{"compound": "tetragonal MgInZr8Au2", "space_group": "#139", "method": "hybrid DFT (HSE06)", "density of states N(E) averaged over approximately EF ± 0.4 eV [states/eV per atom]": 0.568}
{"compound": "HfAgGa", "space_group": "P-6m2", "method": "DFT (PBEsol)", "density of states N(E) averaged over approximately EF ± 0.4 eV [states/eV per atom]": 0.552, "shear modulus (VRH average) [GPa]": 63.29, "Hill Young's modulus EH [GPa]": 163.5, "c11 [GPa]": 230.9, "c12 [GPa]": 90.73, "c13 [GPa]": 92.48}
{"compound": "monoclinic InGaB2As3Sb", "space_group": "#8", "method": "DFT (r2SCAN)", "density of states N(E) averaged over approximately EF ± 0.4 eV [states/eV per atom]": 0.058, "highest Gamma-point phonon wavenumber of the calculated cell [cm⁻¹]": 603.1, "energy relative to the composition-weighted average of In2B2As3Sb and Ga2B2As3Sb in their Cm forms [meV atom⁻¹]": -7.285}
{"compound": "orthorhombic Zr4Pd4LiAg3", "space_group": "#44", "method": "DFT (r2SCAN)", "density of states N(E) averaged over approximately EF ± 0.4 eV [states/eV per atom]": 0.453, "highest Gamma-point phonon wavenumber of the calculated cell [cm⁻¹]": 451.1}
{"compound": "In3AlPNSb2", "space_group": "Pm", "method": "HSE12s", "density of states N(E) averaged over approximately EF ± 0.4 eV [states/eV per atom]": 0.087}
{"compound": "Sc3Pd", "space_group": "Immm", "method": "HSE12s", "density of states N(E) averaged over approximately EF ± 0.4 eV [states/eV per atom]": 0.805}
{"compound": "güggenite (MgCu2O3)", "method": "DFT-LDA", "density of states N(E) averaged over approximately EF ± 0.4 eV [states/eV per atom]": 0.353}
{"compound": "trigonal HfWTiN3", "space_group": "#164", "system": "lattice fixed to that of HfZrTiN3", "method": "hybrid DFT (HSE06)", "density of states N(E) averaged over approximately EF ± 0.4 eV [states/eV per atom]": 0.402}
{"compound": "cubic Ni4Sn5Ge3", "space_group": "#215", "method": "HISS", "remark": "doubtful", "density of states N(E) averaged over approximately EF ± 0.4 eV [states/eV per atom]": 0.242}
{"compound": "rhombohedral Au6TeSe6", "space_group": "#166", "method": "DFT (r2SCAN)", "density of states N(E) averaged over approximately EF ± 0.4 eV [states/eV per atom]": 0.413}
{"compound": "B2 ScCu", "space_group": "Pm-3m", "method": "DFT (PBEsol)", "density of states N(E) averaged over approximately EF ± 0.4 eV [states/eV per atom]": 0.832, "shear modulus (VRH average) [GPa]": 45.55, "Hill Young's modulus EH [GPa]": 118.3, "c11 [GPa]": 145.8, "c12 [GPa]": 73.98, "c44 [GPa]": 53.40}
{"compound": "tetragonal Au4In2Sn3BiSb2", "space_group": "#121", "method": "r2SCAN+SOC", "density of states N(E) averaged over approximately EF ± 0.4 eV [states/eV per atom]": 0.405, "energy relative to the composition-weighted average of Au2InSn2Sb and Au2InBi2Sb in their P-4m2 forms [meV atom⁻¹]": -3.374}
{"compound": "BaSrRh4Ge2As2", "space_group": "Amm2", "method": "HISS", "density of states N(E) averaged over approximately EF ± 0.4 eV [states/eV per atom]": 0.250}
{"compound": "tetragonal Mn3GaN (manganese gallium nitride)", "space_group": "#123", "expt.": "Mn3GaN (cubic, Pm-3m): ordered moment 2.34 μB (for Mn, 4.2 K)", "method": "DFT (PBEsol)", "remark": "not the ground state; doubtful: the cells may be in different spin or electronic states, so their differences needn't come from the stated change", "density of states N(E) averaged over approximately EF ± 0.4 eV [states/eV per atom]": 0.928, "highest Gamma-point phonon wavenumber of the calculated cell [cm⁻¹]": 752.9, "largest local magnetic moment (spin contribution) [Bohr magnetons]": 1.532}
{"compound": "tetragonal Hf3ZrGe4Sb4", "space_group": "#107", "system": "at p = 4 GPa", "method": "hybrid DFT (HSE06)", "density of states N(E) averaged over approximately EF ± 0.4 eV [states/eV per atom]": 0.265}
{"compound": "Al2Co", "space_group": "P4/mmm", "method": "r2SCAN+rVV10", "density of states N(E) averaged over approximately EF ± 0.4 eV [states/eV per atom]": 0.393}
{"compound": "tetragonal MgCdSc8Zr2", "space_group": "#139", "system": "+0.8% biaxial strain parallel to (110)", "method": "r2SCAN+D3(BJ)", "density of states N(E) averaged over approximately EF ± 0.4 eV [states/eV per atom]": 1.313, "energy difference ΔE with respect to the unstrained lattice [meV atom⁻¹]": 1.325, "mean in-plane stress σ∥ (positive = tensile) [GPa]": 1.052}
{"compound": "orthorhombic Y2Ti2SiGe", "space_group": "#74", "method": "r2SCAN+SOC", "density of states N(E) averaged over approximately EF ± 0.4 eV [states/eV per atom]": 0.937, "energy relative to the composition-weighted average of YTiGe and YTiSi in their P4/nmm forms [meV atom⁻¹]": 0.081}
{"compound": "VIrRh2", "space_group": "P4/mmm", "method": "SG4", "density of states N(E) averaged over approximately EF ± 0.4 eV [states/eV per atom]": 0.692, "highest Gamma-point phonon wavenumber of the calculated cell [cm⁻¹]": 282.9, "energy relative to the composition-weighted average of VIr3 and VRh3 in their Pm-3m forms [meV atom⁻¹]": -6.335}
{"compound": "tetragonal RhCu4", "space_group": "#87", "method": "OFR2", "density of states N(E) averaged over approximately EF ± 0.4 eV [states/eV per atom]": 0.640}
{"compound": "tetragonal Lu2ZnIn", "space_group": "#123", "method": "hybrid DFT (HSE06)", "density of states N(E) averaged over approximately EF ± 0.4 eV [states/eV per atom]": 0.472}
{"compound": "AgPd", "space_group": "P4/mmm", "system": "3 + 3 superlattice", "method": "DFT (PBEsol)", "density of states N(E) averaged over approximately EF ± 0.4 eV [states/eV per atom]": 0.903, "direction-averaged Drude plasma frequency [eV]": 5.386, "intraband plasma frequency ωp (E ∥ ab) [eV]": 5.739, "Drude plasma energy ħω_p along the c axis [eV]": 4.599, "orientationally averaged ρλ figure of merit [10⁻¹⁶ Ω m²]": 9.240, "in-plane ρ0 × λ (⊥ c) [10⁻¹⁶ Ω m²]": 7.737}
{"compound": "monoclinic Ga4Al2N4SbP", "space_group": "#8", "system": "-1.5% biaxial strain parallel to (100)", "method": "DFT (r2SCAN)", "density of states N(E) averaged over approximately EF ± 0.4 eV [states/eV per atom]": 0.064, "energy difference ΔE with respect to the unstrained lattice [meV atom⁻¹]": 6.539, "mean in-plane stress σ∥ (positive = tensile) [GPa]": -4.940}
{"compound": "monoclinic Y6AsPS4", "space_group": "#12", "method": "DFT (r2SCAN)", "density of states N(E) averaged over approximately EF ± 0.4 eV [states/eV per atom]": 0.364, "highest Gamma-point phonon wavenumber of the calculated cell [cm⁻¹]": 310.8, "energy relative to the composition-weighted average of Y3AsS2 and Y3PS2 in their P-3m1 forms [meV atom⁻¹]": 0.835}
{"compound": "monoclinic Sn5GeSi3C3", "space_group": "#8", "system": "-1% biaxial strain parallel to (010)", "method": "DFT (r2SCAN)", "density of states N(E) averaged over approximately EF ± 0.4 eV [states/eV per atom]": 0.084, "energy difference ΔE with respect to the unstrained lattice [meV atom⁻¹]": 2.554, "mean in-plane stress σ∥ (positive = tensile) [GPa]": -2.016}
{"compound": "monoclinic Mg2OsRuO8", "space_group": "#3", "method": "DFT (r2SCAN)", "density of states N(E) averaged over approximately EF ± 0.4 eV [states/eV per atom]": 0.305, "spin polarisation near the Fermi level [%]": -27.21, "highest Gamma-point phonon wavenumber of the calculated cell [cm⁻¹]": 844.8, "largest local magnetic moment (spin contribution) [Bohr magnetons]": 1.419, "energy relative to the composition-weighted average of MgRuO4 and MgOsO4 in their P2/c forms [meV atom⁻¹]": -59.65}
{"compound": "Pt5S3Se5Te2", "space_group": "P3m1", "method": "HSE06+D3(BJ)", "remark": "doubtful: it relaxed to a cell whose proportions differ from the given one's by over 8%", "density of states N(E) averaged over approximately EF ± 0.4 eV [states/eV per atom]": 0.188}
{"compound": "tau-manganese aluminum", "space_group": "#123", "expt.": "MnAl (τ, P4/mmm): ordered moment 1.94 μB (for Mn)", "method": "r2SCAN+SOC", "density of states N(E) averaged over approximately EF ± 0.4 eV [states/eV per atom]": 0.527, "largest local magnetic moment (spin contribution) [Bohr magnetons]": 2.840, "magnitude of the largest atomic orbital magnetic moment [Bohr magnetons]": 0.013}
{"compound": "Ti3RuZn2", "space_group": "P4/mmm", "method": "hybrid DFT (HSE06)", "density of states N(E) averaged over approximately EF ± 0.4 eV [states/eV per atom]": 0.355}
{"compound": "Ba3Pt3Al2ZnIn3", "space_group": "Cm", "method": "DFT (PBEsol)", "density of states N(E) averaged over approximately EF ± 0.4 eV [states/eV per atom]": 0.584, "highest Gamma-point phonon wavenumber of the calculated cell [cm⁻¹]": 309.7, "energy relative to the composition-weighted average of BaPtZnIn and BaPtAlIn in their R3m forms [meV atom⁻¹]": -3.754}
{"compound": "Rb2MnPbS4", "space_group": "I-42m", "method": "DFT (PBEsol)", "remark": "not the ground state; doubtful: it relaxed to a cell whose proportions differ from the given one's by over 8%", "density of states N(E) averaged over approximately EF ± 0.4 eV [states/eV per atom]": 0.528, "highest Gamma-point phonon wavenumber of the calculated cell [cm⁻¹]": 361.0, "largest local magnetic moment (spin contribution) [Bohr magnetons]": 2.597}
{"compound": "zinc blende indium bismuthide", "method": "hybrid DFT (HSE06)", "density of states N(E) averaged over approximately EF ± 0.4 eV [states/eV per atom]": 0.067}